First-principles data

HSE06 gives CdHgSb2As2 (space group Pm) (remark: doubtful: it includes the strain energy of another functional's geometry) a mixing energy relative to HgSbAs and CdSbAs in the R3m structure of 13.29 meV atom⁻¹.